Calculated properties

amorphous InGaZnO4 of low density (5.53 g/cm³), O atom (bonded to 3 In and 1 Zn; 2.51 Å from the defect) at interstitial H (charge -1; as H on metal; nearest metals In at 1.8 Å, In at 2.0 Å, In at 3.3 Å, Zn at 3.4 Å and Ga at 3.4 Å) | LAK on r2SCAN geometries (remark: such values missed their lab check; a learned potential made the glass; usually not the lowest form at this charge) | ¹⁷O quadrupole coupling C_Q (eQV_zz/h) 3.22 MHz
amorphous phase of In-Ga-Zn-O with 1:3:2 cation stoichiometry, O atom (bonded to 1 Ga and 3 Zn; 3.02 Å from the defect) at an O vacancy (charge +2; the missing O was bonded to 1 In, 1 Ga and 2 Zn; nearest metals In at 2.4 Å, Zn at 2.5 Å, Zn at 2.8 Å, Ga at 3.0 Å and Ga at 3.3 Å) | r2SCAN meta-GGA (remark: such values missed their lab check; a learned potential made the glass) | ¹⁷O quadrupole coupling C_Q (eQV_zz/h) 2.22 MHz | electric field gradient asymmetry parameter 0.74
clean (0001) facet of Ru, tetrakis(tert-butoxo)hafnium adsorbed on a full inhibitor layer of butylphosphonic acid (bound by BuPO3H2 → PC4H10O3* + ½ H2; 5.7 per nm²), less one molecule per cell,, 1.57 nm² surface unit cell | optB88-vdW//r2SCAN+rVV10 (remark: not checked against measurements; the reference layer relaxed to a lower form) | molecular adsorption energy, E(surface + molecule) − E(surface) − E(molecule) -1.21 eV
AlHF2 on the Al/Rh-terminated (110) surface of RhAl | detailed balance with unit sticking on RPBE//rev-vdW-DF2 (remark: the same calculation in rev-vdW-DF2 missed its lab check on binding energies) | log10 of the desorption rate constant in s⁻¹ at 200 °C -4.1 | log10 of the desorption rate constant in s⁻¹ at 300 °C -0.4 | log10 of the desorption rate constant in s⁻¹ at 400 °C 2.1